Formula & Space group & Case & Method & Remark & Result \\
\hline
Co2PdNi3 & P3m1, No. 156 & -3% (0001) biaxial strain & DFT (PBEsol) & - & density of states within about 0.2 eV of the Fermi level 1.137 states/eV per atom; spin polarisation near the Fermi level -70.97 %; largest spin moment on one atom 1.720 μB; energy relative to the unstrained cell 33.03 meV/atom; mean in-plane stress, positive in tension -16.92 GPa \\
Cd2SSe & P4/mmm & at 4 GPa & DFT (r2SCAN) & - & density of states within about 0.2 eV of the Fermi level 0.022 states/eV per atom \\
Sr2RuSnO6 & I4/m, No. 87 & +0.8% (001) biaxial strain & DFT (PBEsol) & - & density of states within about 0.2 eV of the Fermi level 0.475 states/eV per atom; spin polarisation near the Fermi level -99.52 %; largest spin moment on one atom 1.380 μB; energy relative to the unstrained cell 1.097 meV/atom; mean in-plane stress, positive in tension 2.137 GPa \\
TaPtS4 & P2/m, No. 10 & - & rev-vdW-DF2 & - & density of states within about 0.2 eV of the Fermi level 0.554 states/eV per atom \\
WGe2 & P6222 & - & DFT (LDA) & - & density of states within about 0.2 eV of the Fermi level 0.290 states/eV per atom \\
ordered ZnSnS1.5Se0.5 & Pm, No. 6 & - & DFT (PBEsol) & doubtful & density of states within about 0.2 eV of the Fermi level 0.092 states/eV per atom \\
YPt2Si2 & I4/mmm, No. 139 & - & DFT (PBEsol) & - & density of states within about 0.2 eV of the Fermi level 0.583 states/eV per atom \\
IrRh & P4/mmm & -0.75% biaxial strain in the (001) plane & DFT (LDA) & - & density of states within about 0.2 eV of the Fermi level 1.153 states/eV per atom; mean Fermi velocity 5.958 10⁵ m/s \\